Computed values

| compound | symmetry | system | method | remark | substitution energy E_sub [eV] |
|---|---|---|---|---|---|
| BiSb3Se3Te3 | Cm | S substituting for Se (site 2 of 3), 1 in 9 | PET-OMat-S+D3(BJ) (machine-learned potential) | - | 0.0 |
| SnZnTe2 | #160 | In_Zn center, 1 in 7 | PBE+D3 | - | 0.3 |
| ordered In0.5Ga0.5Te | - | Pb_Ga center in a sheet, 1 in 9 | PBE+D3(BJ) | doubtful: it includes the strain energy of another functional's geometry | 1.0 |
| zinc-blende gallium(III) nitride | - | Si_Ga center, 1 in 16 | PET-MAD-S 1.6 (machine-learned potential) | - | -1.5 |
| Ti4NbAl2C3 | #160 | B_C center (site 1 of 3), 1 in 12 | DFT (PBEsol) | - | 0.8 |
| GST124 | #160 | Pb_Sb center (site 2 of 2), 1 in 8 | DFT (LDA) | doubtful: it includes the strain energy of another functional's geometry | -0.4 |
| LiC | #71 | P_C center, 1 in 16 | DFT (PBE) | doubtful: it includes the strain energy of another functional's geometry | 1.6 |
| NiAs-type AuSn | - | Pb_Sn center, 1 in 16 | DFT (r2SCAN) | - | 0.1 |
| ordered Hf0.6Zr0.4S1.8Se0.2 | #8 | P_S center (site 4 of 9), 1 in 18 | rVV10 | - | 2.6 |
| ordered Hf0.2Ti0.8N | #166 | Ta_Hf center, 1 in 4 | PET-OMAD-S (machine-learned potential) | - | 1.3 |
| Ga4Te2SeS | P3m1 | Si substituting for Ga (site 1 of 4), 1 in 16 | DFT (r2SCAN) | doubtful: it includes the strain energy of another functional's geometry | 1.6 |
| YScInN3 | #44 | Hf_Y center, 1 in 5 | DFT (LDA) | doubtful: it includes the strain energy of another functional's geometry | -0.2 |
| HfZrS3Te | P3m1 | V substituting for Hf, 1 in 4 | PET-OMAD-S (machine-learned potential) | doubtful: it includes the strain energy of another functional's geometry | 3.2 |
| InAlSb2 | P-4m2 | Ga substituting for Al, under -2.25% of biaxial strain in the (001) plane, 1 in 8 | DFT (PBEsol) | - | 0.0 |
| ordered Ge1.5Si1.5N4 | #5 | Al_Ge center (site 1 of 2), 1 in 6 | RPBE | doubtful: it includes the strain energy of another functional's geometry | -1.9 |
| beta-silicon nitride | - | O_N center (site 2 of 2), 1 in 16 | DFT (LDA) | doubtful: it includes the strain energy of another functional's geometry | 1.2 |
| Rb3Cr2Cl9 | #194 | Ta_Cr center, 1 in 4 | DFT (r2SCAN) | - | 1.0 |
| Sn2HfGeN4 | Cm | V substituting for Ge, 1 in 4 | SCAN | doubtful: it includes the strain energy of another functional's geometry | -1.6 |
| TaTe4 | C2/c | Bi substituting for Ta, 1 in 6 | PET-MAD-S 1.6 (machine-learned potential) | - | 1.9 |
| ordered Cd0.5Hg0.5Te | #115 | Bi_Cd center, 1 in 8 | PET-OMat-S (machine-learned potential) | - | 1.1 |
| SnPtS4 | #164 | I_S center (next to 3 Pt), 1 in 16 | PET-OMat-S+D3(BJ) (machine-learned potential) | - | 0.6 |
| wurtzite cadmium sulphide | - | In_Cd center, 1 in 18 | PBE+D3 | doubtful: it includes the strain energy of another functional's geometry | 0.7 |
| ordered W0.5Mo0.5O2 | - | Nb_Mo center in a sheet, 1 in 6 | DFT (r2SCAN) | - | -1.4 |
| TiSSe | P-6m2 | Br substituting for Se, 1 in 8 | PBE+D3(BJ) | - | -0.8 |
| WGeSi | #129 | Ni_Si center, 1 in 8 | AM05 | doubtful: it includes the strain energy of another functional's geometry | 1.4 |
| ordered In0.25Ga0.75Se0.75S0.25 | #156 | I_Se center (site 1 of 3), 1 in 12 | PBE+D3(BJ) | - | 1.1 |
| ordered Sc0.5Ga0.5N | #166 | S_N center, 1 in 14 | MACE-MPA-0 (machine-learned potential) | - | 1.4 |
| defect chalcopyrite CdAl2Se4 | I-4 | Ag substituting for Cd, 1 in 5 | DFT (r2SCAN) | - | 2.0 |
| ordered Si0.5Ge0.5 | #6 | Ga_Si center (site 3 of 6), 1 in 12 | DFT (PBE) | doubtful | 0.5 |
| GaAl2P3 | #21 | Sn_Al center (site 1 of 3), 1 in 8 | revPBE+D3(BJ) | doubtful: it includes the strain energy of another functional's geometry | 2.1 |
| ordered AlAs0.5Sb0.5 | #3 | Si_Al center (site 2 of 2), 1 in 12 | PET-OMat-S (machine-learned potential) | - | 1.2 |
| barium hydride | #62 | Y_Ba center, 1 in 8 | DFT (PBEsol) | - | 0.4 |